DFT results

B3LYP run on rock-salt manganese(II) oxide finished: energy of formation = -2.0 eV per atom [experimental value: formation enthalpy = -385.22 kJ/mol (manganosite, 298 K, calorimetry)]
OFR2 run on OsGe2 (C2/m) finished: energy of formation = -0.1 eV per atom